First-principles data

| Compound | Space group | Case | Theory | Remark | CH3 adsorption energy (HSE06) [eV] | HSE06 adsorption energy difference E_ads(H) − E_ads(CH3) [eV] |
|---|---|---|---|---|---|---|
| K2Cu7ZnS6 | Cmm2 | (011) surface | the study of adsorption in HSE06 (starting from r2SCAN's structures) | on one of two sides that nearly tie | 0.66 | -1.08 |